We ran an optimally tuned hybrid with spin-orbit coupling on rubidium aluminum oxide (RbAlO2) (space group Fd-3m) and found that its calculated VBM–CBM gap is 6.83 eV. When InP3O9 (space group Cc) is calculated with DFT-HSE06, the calculated VBM–CBM gap is 6.62 eV. In the lab, InP3O9 (phase not stated) shows a band gap of 5.6 eV.